Computed values

Q: What does HSE06 give for N on O's site next to O on N's site in Si2N2O in Cmc21 (in its lowest form at each charge) (remark: the supercell may bias an open shell's anisotropy; not checked against measurements)?
A: The change in formation energy at a hydrostatic volume change of -1.5% (charge +1, Fermi level at the valence band top) is -24 meV, the change in formation energy at a hydrostatic volume change of +1.5% (charge +1, Fermi level at the valence band top) is 15 meV, the change in formation energy at -2% biaxial strain in the (001) plane (charge +1, Fermi level at the valence band top) is -23 meV, the change in formation energy at +2% biaxial strain in the (001) plane (charge +1, Fermi level at the valence band top) is -47 meV, the change in formation energy at -1% strain under uniaxial stress along [100] (charge +1, Fermi level at the valence band top) is 8 meV and the change in formation energy at +1% strain under uniaxial stress along [100] (charge +1, Fermi level at the valence band top) is -9 meV.

Task: estimate the HSE06 result for the Al-Y pair (Al_Hf–Y_Hf) in ferroelectric orthorhombic hafnium(IV) oxide (in its lowest form at each charge) (remark: not checked against measurements).
Answer: change in formation energy at a hydrostatic volume change of -1.5% (charge -2, Fermi level at the valence band top) 100 meV, change in formation energy at a hydrostatic volume change of +1.5% (charge -2, Fermi level at the valence band top) -99 meV, change in formation energy at -2% biaxial strain in the (001) plane (charge -2, Fermi level at the valence band top) 12 meV, change in formation energy at -1% strain under uniaxial stress along [100] (charge -2, Fermi level at the valence band top) -14 meV and change in formation energy at +1% strain under uniaxial stress along [100] (charge -2, Fermi level at the valence band top) 5 meV

Q: What does HSE06 give for C on O's site next to Hf on Al's site in alpha-Al2O3 in R-3c (in its lowest form at each charge) (remark: not checked against measurements)?
A: The change in formation energy at a hydrostatic volume change of -1.5% (charge +1, Fermi level at the valence band top) is 364 meV, the change in formation energy at a hydrostatic volume change of +1.5% (charge +1, Fermi level at the valence band top) is -356 meV, the change in formation energy at -2% biaxial strain in the (001) plane (charge +1, Fermi level at the valence band top) is 976 meV, the change in formation energy at +2% biaxial strain in the (001) plane (charge +1, Fermi level at the valence band top) is -730 meV, the change in formation energy at -1% strain under uniaxial stress along [100] in the most favourable orientation (charge +1, Fermi level at the valence band top) is 153 meV and the change in formation energy at +1% strain under uniaxial stress along [100] in the most favourable orientation (charge +1, Fermi level at the valence band top) is -142 meV.

Q: What does HSE06 give for Cl on Se's site in zinc-blende ZnSe in F-43m (in its lowest form at each charge) (remark: not checked against measurements)?
A: The change in formation energy at a hydrostatic volume change of -1.5% (charge +1, Fermi level at the valence band top) is 32 meV, the change in formation energy at a hydrostatic volume change of +1.5% (charge +1, Fermi level at the valence band top) is -34 meV, the change in formation energy at -2% biaxial strain in the (001) plane (charge +1, Fermi level at the valence band top) is 88 meV, the change in formation energy at +2% biaxial strain in the (001) plane (charge +1, Fermi level at the valence band top) is 52 meV, the change in formation energy at -1% strain under uniaxial stress along [110] (charge +1, Fermi level at the valence band top) is 53 meV and the change in formation energy at +1% strain under uniaxial stress along [110] (charge +1, Fermi level at the valence band top) is 15 meV.